{"compound": "BaLaNb2O3N3", "space_group": "P1, #1", "system": "gap: HSE06, wavelength: 2000, height: 400", "method": "r2SCAN with the gap of HSE06, with independent particles", "maximum principal index of refraction at λ = 2000 nm": 2.75}
{"compound": "MgHf3N4", "space_group": "Pm-3m, #221", "method": "r2SCAN", "bulk modulus [GPa]": 259}
{"compound": "Hg2TiO4", "space_group": "Fddd", "method": "r2SCAN+U", "V/N [Å³/atom]": 16}
{"compound": "Se3S", "space_group": "P3121, #152", "method": "r2SCAN+rVV10", "ΔH_f [eV/atom]": 0.0}
{"compound": "rubidium dimolybdate (10-10)", "space_group": "P-3m1, #164", "method": "r2SCAN", "surface energy [J m⁻²]": 0.1}
{"compound": "BiSb3SiTe3", "space_group": "P-31m, #162", "system": "spin-unpolarized", "method": "r2SCAN+rVV10", "density [g/cm3]": 6.02, "atomisation energy per atom [eV/atom]": 3.02, "N(E_F) [per eV per atom]": 0.006}
{"compound": "Tl4PdI6", "space_group": "P4/mnc, #128", "method": "r2SCAN+rVV10", "magnetization M [μB per atom]": 0.0}
{"compound": "In3AsP2", "space_group": "Imm2, #44", "system": "wavelength: 670, thickness: 2000, diameter: 20, bias: 3, gap: HSE06, bands: semilocal", "method": "HSE06, with r2SCAN's spin-orbit correction", "computed bandgap of the photodiode absorber [eV]": 0.93}